Calculated properties

crystal  symmetry  system  functional  remark  result
indium zinc oxide (amorphous, 1 In per 2 Zn)  -  Zn atom (bonded to 4 O; 3.18 Å from the defect) at interstitial H (charge -1; as H on metal; nearest metals Zn at 1.6 Å, Zn at 1.7 Å, Zn at 3.2 Å, Zn at 3.2 Å and Zn at 3.2 Å)  HSE06 on r²SCAN geometries  such values missed their lab check; a learned potential made the glass; usually not the lowest form at this charge  nuclear quadrupole coupling constant C_Q of ⁶⁷Zn -19.5 MHz
thermal Ru ALD on Ru(0001) with [Ru(tmm)(p-cymene)] as precursor and HCHO as co-reactant  -  doses: 10 Pa for 2 s then 100 Pa for 10 s, with 5 s purges, cymene: p-cymene, tmm: trimethylenemethane  a mean-field microkinetic model on rev-vdW-DF2 (worse than guessing on published processes)  this model missed its lab check; the model has no sink for the precursor's carbon, so any that stays limits growth; no growth of Ru, with solid C favoured; that may be false, as this functional puts deposition too far uphill  net Ru growth per cycle at 100 °C 0.0062 atoms/nm²
α-quartz SiO2(0001) with 9.7 geminal silanols per nm²  -  ordered monolayer of the aminosilane C11H19NSi (O-H* + R-SiMe2(NMe2) → O-SiMe2R* + HNMe2, R = benzyl), 1.95 molecules per nm², 2 per cell  BEEF-vdW on rev-vdW-DF2 geometries  not checked against measurements  energy of reaction per attached molecule starting from the unfunctionalised substrate and the gas (negative if downhill) -0.85 eV
bare Si(001)-2×1 surface  -  neutral Te atom on Si's site, 2.36 nm² simulation cell  rev-vdW-DF2//r²SCAN+rVV10  r2SCAN+rVV10 missed its lab check; a structure isn't fully relaxed; may include the trapping of the dopant's carrier  E$_{seg}$(9→2), negative = favourable -1.17 eV
4H-SiC  -  substitutional Ir impurity at the Si site (Ir$_\text{Si}$), 4H polytype, charge -1, spin 1, on the hexagonal site of Si, about Cs symmetry, nucleus: C with 4 Si at 1.88 to 1.90 Å, 4.75 Å from the atom with the most spin  DD-PBE0 on HSE06 geometries  the ground state is unsure  A$_{iso}$(¹³C) 10.5 MHz; anisotropic ¹³C HFC A$_{aniso}$ (A∥ = A$_{iso}$ + 2A_aniso) 1.03 MHz; integrated spin magnetization in the atom's Voronoi volume 0.021 electrons
amorphous In-Ga-Zn oxide (In:Ga:Zn = 2:3:1)  -  Ga atom (bonded to 5 O; to 4 O without the defect; 2.62 Å from the defect) at interstitial H (charge -1; as a hydroxyl; nearest metals In at 2.6 Å, Ga at 2.6 Å, In at 2.7 Å, Ga at 2.8 Å and In at 2.8 Å)  DFT (r2SCAN)  not checked against measurements; a learned potential made the glass; metals trap two of the electrons, and in HSE06 such forms are almost never as stable as charge +1; includes a lasting rearrangement of the glass; without the cell's charged background, about 0.2 eV higher per unit of positive charge; with the core hole its sign may differ  initial-state contribution to the Ga 1s binding energy shift from the average over Ga atoms in the defect-free film -0.41 eV; Ga 1s BE shift (initial state only, same atom, defective minus pristine) -0.76 eV
parallel bilayer of WSi$_2$N$_4$ sliding from AbBcBbA BcCaCcB to AbBcBbA CaAbAaC stacking  -  +4% in-plane biaxial strain, sites labeled bottom to top, uppercase for anions and lowercase for cations  DFT (LDA)  not checked against measurements  γ$_{DW}$ (shear, Frenkel-Kontorova) 1.695 eV/nm; Frenkel-Kontorova tensile soliton energy 2.717 eV/nm; Frenkel–Kontorova soliton width for a tensile wall 10.31 nm
a shorted capacitor of polar (Pca21) Hf0.5Zr0.5O2 (001) on Ti-ended TiN(111) and under Pd(111)  -  8 cation planes thick, ordered alloy, rock-salt TiN and fcc Pd strained to fit the film, abrupt single-domain model, polarization counted from cubic fluorite, polarized away from the top interface, at the interface that the polarization points toward  r²SCAN+rVV10  not checked against measurements; the top electrode is strained by up to 5.4%; the film became distorted at an interface; the film reconstructed here  number of contacts from film O to electrode Ti, normalized by interface area 22.7 per nm²; minimum O(film)–Ti(electrode) interatomic distance d$_{min}$ 2.08 Å; average length of interfacial contacts between O atoms of the film and Ti atoms of the electrode 2.18 Å; number of contacts from film Hf to electrode Ti, normalized by interface area 11.4 per nm²; minimum Hf(film)–Ti(electrode) interatomic distance d$_{min}$ 2.87 Å; average length of interfacial contacts between Hf atoms of the film and Ti atoms of the electrode 3.21 Å
a-InGaZnO (In:Ga:Zn = 5:1:6)  -  O atom (bonded to 1 In and 3 Zn at 1.96 to 2.25 Å), pristine, quenched model 5  r²SCAN with semicore states  such values missed their lab check; a learned potential made the glass  nuclear quadrupole coupling constant C_Q of ¹⁷O -2.79 MHz
monoclinic HfO$_2$  P2$_1$/c  Cu interstitial (Cu$_\text{i}$), charge state +1  DFT (PBEsol)  -  separation between copper and its 4th closest neighboring oxygen atom 2.42 Å; bond-stretching force constant k between Cu and its 4th closest O atom 0.4 eV/Å²; separation between copper and its 5th closest neighboring oxygen atom 2.50 Å; bond-stretching force constant k between Cu and its 5th closest O atom -0.4 eV/Å²; distance between Cu and its nearest Hf neighbour 2.57 Å; bond-stretching force constant k between Cu and its nearest Hf neighbor 5.4 eV/Å²
a regular Si-O bond near the interface of nitrided SiO2 on Si(001)  -  0.9 Å into the amorphous SiO2 from interface 1, total charge 0, reaction: among the atoms of Si-O + HF, a step that breaks F-H and forms Si-F and O-H  r²SCAN+rVV10  one path at one site in one model; a more direct path may be much lower; not checked against measurements  saddle-point energy relative to the neutral site and HF at infinite separation 1.21 eV
Mo(110), with half a layer of O in threefold hollows (2×1)  -  band of the antisymmetric Mo-N stretch of NH bonded to two Mo and N (mixed with the skeletal bend at NH bonded to two Mo and N; one mode per cell) at the reacting site after the step N2H4 → NHNH2* + H* (N2H4 dissociates at a bond to H), 1.1 nm² cell  r²SCAN+rVV10  such values missed their lab check in r2SCAN+rVV10; the product may have lower forms  band position (harmonic approximation) 437 cm-1; harmonic frequency ω of the deuterated analog (D for H) 390 cm-1